DFT results

## W₃MoSe₈ (P6̄m2, hexagonal), p-type carriers
r²SCAN with spin–orbit coupling results
remark: The undoped crystal's own electrons and holes change the coefficient by 10 μV/K or more up to 10¹⁸ per cm³ at 900 K, and the second set's often at heavier doping and lower temperature too. Those values hang on the gap, and on giving electrons and holes the same relaxation time. r2SCAN usually makes a gap too narrow. HSE06 gives these bands a gap of 1.31 eV
Seebeck coefficient α for a doping density of 1e+18/cm³ at 900 K: 478 uV/K
Seebeck coefficient α for a doping density of 1e+19/cm³ at 900 K: 464 uV/K
Seebeck coefficient α for a doping density of 1e+20/cm³ at 900 K: 273 uV/K
Seebeck coefficient α for a doping density of 1e+21/cm³ at 900 K: 102 uV/K

## AgCuTiTe3 (C2/m), electrons
HSE06 with spin–orbit coupling results
Seebeck coefficient α for a doping density of 1e+18/cm³ at 900 K: 50 uV/K
Seebeck coefficient α for a doping density of 1e+19/cm³ at 900 K: -62 uV/K
Seebeck coefficient α for a doping density of 1e+20/cm³ at 900 K: -248 uV/K
Seebeck coefficient α for a doping density of 1e+21/cm³ at 900 K: -81 uV/K

## CaSi7N10 (Pc), electrons
r²SCAN with spin–orbit coupling results
Seebeck coefficient α for a doping density of 1e+18/cm³ at 900 K: -565 uV/K
Seebeck coefficient α for a doping density of 1e+19/cm³ at 900 K: -368 uV/K
Seebeck coefficient α for a doping density of 1e+20/cm³ at 900 K: -181 uV/K
Seebeck coefficient α for a doping density of 1e+21/cm³ at 900 K: -49 uV/K

## PtSnS (Pca2₁, orthorhombic), p-type carriers
HSE06 with spin–orbit coupling results
Seebeck coefficient α for a doping density of 1e+18/cm³ at 900 K: 621 uV/K
Seebeck coefficient α for a doping density of 1e+19/cm³ at 900 K: 514 uV/K
Seebeck coefficient α for a doping density of 1e+20/cm³ at 900 K: 319 uV/K
Seebeck coefficient α for a doping density of 1e+21/cm³ at 900 K: 134 uV/K

## Ba₂ScGaO₅ (Imma, orthorhombic), p-type carriers
HSE06 with spin–orbit coupling results
Seebeck coefficient α for a doping density of 1e+18/cm³ at 900 K: 764 uV/K
Seebeck coefficient α for a doping density of 1e+19/cm³ at 900 K: 566 uV/K
Seebeck coefficient α for a doping density of 1e+20/cm³ at 900 K: 368 uV/K
Seebeck coefficient α for a doping density of 1e+21/cm³ at 900 K: 176 uV/K

## delafossite CuScO₂ (R3̄m, rhombohedral), p-type carriers
r²SCAN with spin–orbit coupling results
Seebeck coefficient α for a doping density of 1e+18/cm³ at 900 K: 878 uV/K
Seebeck coefficient α for a doping density of 1e+19/cm³ at 900 K: 679 uV/K
Seebeck coefficient α for a doping density of 1e+20/cm³ at 900 K: 481 uV/K
Seebeck coefficient α for a doping density of 1e+21/cm³ at 900 K: 281 uV/K

## Sr2As6O11 (P1), holes
HSE06 with spin–orbit coupling results
Seebeck coefficient α for a doping density of 1e+18/cm³ at 900 K: 733 uV/K
Seebeck coefficient α for a doping density of 1e+19/cm³ at 900 K: 534 uV/K
Seebeck coefficient α for a doping density of 1e+20/cm³ at 900 K: 336 uV/K
Seebeck coefficient α for a doping density of 1e+21/cm³ at 900 K: 141 uV/K

## Ba₅Si₈O₂₁ (C2/c, monoclinic), n-type carriers
r²SCAN with spin–orbit coupling results
Seebeck coefficient α for a doping density of 1e+18/cm³ at 900 K: -533 uV/K
Seebeck coefficient α for a doping density of 1e+19/cm³ at 900 K: -336 uV/K
Seebeck coefficient α for a doping density of 1e+20/cm³ at 900 K: -150 uV/K

## Na₆WP₄ (P6₃mc, hexagonal), p-type carriers
r²SCAN with spin–orbit coupling results
remark: The undoped crystal's own electrons and holes change the coefficient by 10 μV/K or more up to 10¹⁸ per cm³ at 900 K, and the second set's often at heavier doping and lower temperature too. Those values hang on the gap, and on giving electrons and holes the same relaxation time. r2SCAN usually makes a gap too narrow. HSE06 gives these bands a gap of 1.80 eV
Seebeck coefficient α for a doping density of 1e+18/cm³ at 900 K: 769 uV/K
Seebeck coefficient α for a doping density of 1e+19/cm³ at 900 K: 613 uV/K
Seebeck coefficient α for a doping density of 1e+20/cm³ at 900 K: 415 uV/K
Seebeck coefficient α for a doping density of 1e+21/cm³ at 900 K: 219 uV/K

## BiRhSe (P2₁3, cubic), n-type carriers
HSE06 with spin–orbit coupling results
Seebeck coefficient α for a doping density of 1e+18/cm³ at 900 K: 104 uV/K
Seebeck coefficient α for a doping density of 1e+19/cm³ at 900 K: -81 uV/K
Seebeck coefficient α for a doping density of 1e+20/cm³ at 900 K: -340 uV/K
Seebeck coefficient α for a doping density of 1e+21/cm³ at 900 K: -169 uV/K

## SrHfO₃ (Imma, orthorhombic), p-type carriers
r²SCAN with spin–orbit coupling results
Seebeck coefficient α for a doping density of 1e+18/cm³ at 900 K: 887 uV/K
Seebeck coefficient α for a doping density of 1e+19/cm³ at 900 K: 689 uV/K
Seebeck coefficient α for a doping density of 1e+20/cm³ at 900 K: 491 uV/K
Seebeck coefficient α for a doping density of 1e+21/cm³ at 900 K: 294 uV/K

## huntite-type YGa₃(BO₃)₄ (R32, rhombohedral), p-type carriers
HSE06 with spin–orbit coupling results
Seebeck coefficient α for a doping density of 1e+18/cm³ at 900 K: 814 uV/K
Seebeck coefficient α for a doping density of 1e+19/cm³ at 900 K: 616 uV/K
Seebeck coefficient α for a doping density of 1e+20/cm³ at 900 K: 418 uV/K
Seebeck coefficient α for a doping density of 1e+21/cm³ at 900 K: 217 uV/K